SrIn₂P₂(0001) on a Rb₂Se(111) substrate by r2SCAN+rVV10 with HSE06 band edges → valence band offset Ev(SrIn₂P₂) − Ev(Rb₂Se) 2.01 eV, conduction band offset Ec(SrIn₂P₂) − Ec(Rb₂Se) 0.38 eV
Si₂N₂O(010) on an AlTaO₄(010) substrate by r2SCAN+rVV10 with HSE06 band edges → valence band offset Ev(Si₂N₂O) − Ev(AlTaO₄) 1.49 eV, conduction band offset Ec(Si₂N₂O) − Ec(AlTaO₄) 3.16 eV
GaSb(110) on a ZnSnSb₂(110) substrate by r2SCAN+rVV10 (remark: not checked against measurements) → valence band offset Ev(GaSb) − Ev(ZnSnSb₂) -0.06 eV, conduction band offset Ec(GaSb) − Ec(ZnSnSb₂) 0.18 eV
CaCN₂(11-20) on an YOF(0001) substrate by r2SCAN+rVV10 with HSE06 band edges → valence band offset Ev(CaCN₂) − Ev(YOF) 1.84 eV, conduction band offset Ec(CaCN₂) − Ec(YOF) 0.04 eV
F-43m BP(110) on F-43m ScNiBi(110) by r2SCAN+rVV10 with HSE06 band edges → valence band offset Ev(BP) − Ev(ScNiBi) -0.50 eV, conduction band offset Ec(BP) − Ec(ScNiBi) 1.25 eV
Ta₂O₅(110) on a BP(110) substrate by r2SCAN+rVV10 with HSE06 band edges → valence band offset Ev(Ta₂O₅) − Ev(BP) -2.87 eV, conduction band offset Ec(Ta₂O₅) − Ec(BP) -0.13 eV
P-4m2 InGaAs2(100) [zincblende (110)] on P-4m2 AlInAs2(112) [zincblende (110)], fit 4 by r2SCAN+rVV10 with dielectric-dependent hybrid r2SCAN band edges (remark: not checked against measurements) → valence band offset Ev(InGaAs₂) − Ev(AlInAs₂) 0.34 eV, conduction band offset Ec(InGaAs₂) − Ec(AlInAs₂) -0.67 eV
ferroelectric orthorhombic HfO₂(110) on an AlInP₂(100) [zincblende (110)] substrate by r2SCAN+rVV10 with HSE06 band edges → valence band offset Ev(HfO₂) − Ev(AlInP₂) -3.39 eV, conduction band offset Ec(HfO₂) − Ec(AlInP₂) 0.46 eV
trigonal La₂O₃(0001) on a CaSb₂O₆(11-20) substrate by r2SCAN+rVV10 with HSE06 band edges → valence band offset Ev(La₂O₃) − Ev(CaSb₂O₆) 0.95 eV, conduction band offset Ec(La₂O₃) − Ec(CaSb₂O₆) 1.42 eV
4H SiC(11-20) on Pmc21 InGaN2(010) [wurtzite (10-10)] by r2SCAN+rVV10 with HSE06 band edges → valence band offset Ev(SiC) − Ev(InGaN₂) -0.08 eV, conduction band offset Ec(SiC) − Ec(InGaN₂) 1.47 eV
TaRuSb(110) on a tetragonal HfO₂(100) substrate by r2SCAN+rVV10 with HSE06 band edges → valence band offset Ev(TaRuSb) − Ev(HfO₂) 3.81 eV, conduction band offset Ec(TaRuSb) − Ec(HfO₂) -1.25 eV
F-43m AlP(110) on P-4m2 Ga2AsP(100) [zincblende (110)] by DFT-HSE06 (remark: not checked against measurements) → valence band offset Ev(AlP) − Ev(Ga₂AsP) -0.99 eV, conduction band offset Ec(AlP) − Ec(Ga₂AsP) -0.49 eV
ScBO₃(10-14) on a Li₂ZrF₆(10-10) substrate by r2SCAN+rVV10 with HSE06 band edges → valence band offset Ev(ScBO₃) − Ev(Li₂ZrF₆) 3.22 eV, conduction band offset Ec(ScBO₃) − Ec(Li₂ZrF₆) 0.55 eV
Te(10-10) on a SrBi₂O₄(100) substrate by r2SCAN+rVV10 with HSE06 band edges → valence band offset Ev(Te) − Ev(SrBi₂O₄) 1.11 eV, conduction band offset Ec(Te) − Ec(SrBi₂O₄) -2.01 eV
P41212 SiO2(001) on R-3m RbLaO2(10-14) by r2SCAN+rVV10 with HSE06 band edges → valence band offset Ev(SiO₂) − Ev(RbLaO₂) -3.81 eV, conduction band offset Ec(SiO₂) − Ec(RbLaO₂) -1.00 eV
Na₂S(110) on a CaSc₂O₄(001) substrate by r2SCAN+rVV10 with HSE06 band edges → valence band offset Ev(Na₂S) − Ev(CaSc₂O₄) 1.53 eV, conduction band offset Ec(Na₂S) − Ec(CaSc₂O₄) -0.08 eV
cubic CdSe(110) on a PtO₂(010) substrate by r2SCAN+rVV10 with HSE06 band edges → valence band offset Ev(CdSe) − Ev(PtO₂) 0.32 eV, conduction band offset Ec(CdSe) − Ec(PtO₂) -0.41 eV
YOF(0001) on an Ag₂SO₄(001) substrate by r2SCAN+rVV10 with HSE06 band edges → valence band offset Ev(YOF) − Ev(Ag₂SO₄) -0.63 eV, conduction band offset Ec(YOF) − Ec(Ag₂SO₄) 2.87 eV
Ge(100) on a Zn₃P₂(001) substrate by r2SCAN+rVV10 with HSE06 band edges → valence band offset Ev(Ge) − Ev(Zn₃P₂) 0.86 eV, conduction band offset Ec(Ge) − Ec(Zn₃P₂) 0.36 eV
AgTaF₆(001) on a B(01-12) substrate by r2SCAN+rVV10 with HSE06 band edges → valence band offset Ev(AgTaF₆) − Ev(B) -3.52 eV, conduction band offset Ec(AgTaF₆) − Ec(B) -0.37 eV
Cm ScAl3N4(010) [wurtzite (11-20)] on Pbcm CaNb2O4(010) by r2SCAN+rVV10 with HSE06 band edges → valence band offset Ev(ScAl₃N₄) − Ev(CaNb₂O₄) -3.89 eV, conduction band offset Ec(ScAl₃N₄) − Ec(CaNb₂O₄) -0.94 eV
RbNdS₂(0001) on a rhombohedral MoS₂(0001) substrate by r2SCAN+rVV10 with HSE06 band edges (remark: 4f levels left out) → valence band offset Ev(RbNdS₂) − Ev(MoS₂) 0.83 eV, conduction band offset Ec(RbNdS₂) − Ec(MoS₂) 2.50 eV
Cc BiScO3(010) on F-43m BAs(110) by r2SCAN+rVV10 with HSE06 band edges → valence band offset Ev(BiScO₃) − Ev(BAs) -2.78 eV, conduction band offset Ec(BiScO₃) − Ec(BAs) -0.95 eV
F-43m InSb(111)A on P63/mmc MoS2(0001) by r2SCAN+rVV10 with HSE06 band edges → valence band offset Ev(InSb) − Ev(MoS₂) 1.05 eV, conduction band offset Ec(InSb) − Ec(MoS₂) -0.31 eV
cubic CuI(100) on a CuAlTe₂(001) substrate, lattice match 3 by DFT-HSE06 (remark: not checked against measurements) → valence band offset Ev(CuI) − Ev(CuAlTe₂) 0.04 eV, conduction band offset Ec(CuI) − Ec(CuAlTe₂) 0.48 eV
P63/mmc MoSe2(0001) on I-4m2 KGa3(110) by r2SCAN+rVV10 with HSE06 band edges → valence band offset Ev(MoSe₂) − Ev(KGa₃) -0.89 eV, conduction band offset Ec(MoSe₂) − Ec(KGa₃) -0.01 eV
cubic LaAlO₃(110) on a GaP(110) substrate by r2SCAN+rVV10 with HSE06 band edges → valence band offset Ev(LaAlO₃) − Ev(GaP) -3.41 eV, conduction band offset Ec(LaAlO₃) − Ec(GaP) -0.75 eV
CaMg₂Sb₂(0001) on a CaMg₂N₂(0001) substrate by r2SCAN+rVV10 with HSE06 band edges → valence band offset Ev(CaMg₂Sb₂) − Ev(CaMg₂N₂) 0.94 eV, conduction band offset Ec(CaMg₂Sb₂) − Ec(CaMg₂N₂) -1.19 eV
CuBr(110) on a MgSiAs₂(110) substrate by r2SCAN+rVV10 (remark: this method missed its lab check) → valence band offset Ev(CuBr) − Ev(MgSiAs₂) 1.02 eV, conduction band offset Ec(CuBr) − Ec(MgSiAs₂) 0.44 eV
CdTe(110) on a Si(110) substrate by r2SCAN+rVV10 with HSE06 band edges → valence band offset Ev(CdTe) − Ev(Si) -0.66 eV, conduction band offset Ec(CdTe) − Ec(Si) -0.49 eV [experimental value: the interface of Si with CdTe: valence band offset = 0.75 eV (in size, amorphous Si on cleaved CdTe, photoemission), conduction band offset = 0.42 eV (in size, amorphous Si on cleaved CdTe, photoemission)]
hexagonal MoTe₂(0001) on a MgV₂O₆(201) substrate by r2SCAN+rVV10 with HSE06 band edges → valence band offset Ev(MoTe₂) − Ev(MgV₂O₆) 3.17 eV, conduction band offset Ec(MoTe₂) − Ec(MgV₂O₆) 0.40 eV
InSb(110) on a HgCdTe₂(100) [zincblende (110)] substrate, lattice match 4 by r2SCAN+rVV10 (remark: this method missed its lab check) → valence band offset Ev(InSb) − Ev(HgCdTe₂) 0.40 eV, conduction band offset Ec(InSb) − Ec(HgCdTe₂) 0.23 eV